Calculations on the transition state for gas-phase abstraction from AlH(CH3)2 by atomic hydrogen to give Al(CH3)2 and H2 (on the doublet surface) with ωB97X-D3(BJ) yield a breaking Al–H bond length of 1.82 Å, a MBO(Al–H) for the breaking bond of 0.44, a hydrogen–hydrogen separation in the developing bond of 0.96 Å and a MBO of the forming H–H bond of 0.42.
Calculations on the gas-phase reaction Al(CH3)3 + SiH(OSiH3)3 → AlH(CH3)2 + Si(CH3)(OSiH3)3 (second reactant: a molecular model of a hydride; surface modeled: silica) with ωB97X-D3(BJ) yield a new Al–H bond length in the first product of 1.59 Å, a Mayer bond index for the Al-H bond formed in the first product of 0.94, a net atomic charge of Al in the first product by Hirshfeld partitioning of 0.55 e, a Si-C distance (new bond, second product) of 1.84 Å, a Mayer bond order (MBO) of the newly formed Si–C bond in the second product of 1.22 and a Si Hirshfeld charge (reaction site, product 2) of 0.57 e.
Calculations on the gas-phase insertion AlH(CH3)2 + SiF2 → Al(SiHF2)(CH3)2 with ωB97X-D3(BJ) yield a r(Al–H) of the reacting bond in the first reactant of 1.59 Å, a Mayer bond order of the first reactant's reacting aluminum–hydrogen bond of 0.94 and an atomic charge of Al in the first reactant from Hirshfeld population analysis of 0.55 e.
Calculations on gaseous AlH2Me⁺ (doublet, cation of: dihydrido(methyl)aluminium) with ωB97X-D3(BJ) yield an Al–H interatomic distance (central atom to ligand) of 1.557 Å, a d(Al–C) of 2.270 Å, a smallest angle between Al–C and Al–H bonds at the same Al atom of 102 degrees, a θ_max(C–Al–H) of 105 degrees and a θ(H–Al–H) of 153 degrees.
Calculations on gaseous AlH2(nPr)⁻ (doublet, anion of: dihydrido(propyl)aluminium) with ωB97X-D3(BJ) yield an Al–H interatomic distance (central atom to ligand) of 1.641 Å, an Al–C interatomic distance (central atom to ligand) of 2.023 Å, a smallest angle between Al–C and Al–H bonds at the same Al atom of 110 degrees, a θ_max(C–Al–H) of 111 degrees and a θ(H–Al–H) of 111 degrees.
With ωB97X-D3(BJ), we obtain for gaseous AlH3⁻ (doublet, anion of: aluminium trihydride) an Al–H interatomic distance (central atom to ligand) of 1.635 Å and a θ(H–Al–H) of 112 degrees.
Calculations on the gas-phase ligand-exchange reaction Al(C2H5)3 + Si2H6 → AlH(C2H5)2 + CH3CH2SiH2SiH3 with ωB97X-D3(BJ) yield a new Al–H bond length in the first product of 1.60 Å, a Mayer bond index for the Al-H bond formed in the first product of 0.95, a net atomic charge of Al in the first product by Hirshfeld partitioning of 0.54 e, a Si-C distance (new bond, second product) of 1.88 Å, a Mayer bond order (MBO) of the newly formed Si–C bond in the second product of 1.07 and a Si Hirshfeld charge (reaction site, product 2) of 0.23 e.